Calculated properties

[r2SCAN+rVV10] amorphous AlOF, ligand transfer F* + In(CH3)3 → CH3* + InF(CH3)2, which hands CH3 to a top Al atom (originally bonded to 4 F and 2 O), 1.39 nm² cell (remark: not checked against measurements; one site of one small amorphous model; the starting site has a lower form): adsorption energy before reaction (negative if bound) = -1.56 eV, ΔEr from isolated reactants to desorbed products = 0.97 eV, energy of the adsorbed product state with respect to the separated reactants = -0.10 eV, energy change on desorption of the gaseous product = 1.07 eV
[rev-vdW-DF2//r2SCAN+rVV10] bare 4H-SiC(11-20) surface, etch step Br2(g) → Br (on 1 C and 1 Si) + Br (on 1 Si) (Br2 breaking its Br-Br bond), in-plane supercell area: 1.07 nm2 (remark: not checked against measurements): adsorption energy before reaction (negative if bound) = -1.41 eV, product energy with respect to the separated reactants = -1.98 eV, ΔE_rxn for the same dissociation from isolated reactants to the lowest-energy product located (not necessarily the bonding shown in the equation) = -3.05 eV